1. Ba6SrMg5 (#71): DFT-r2SCAN CIELAB lightness L* 75, a* 3, yellowness (b*) 2, chroma C* 4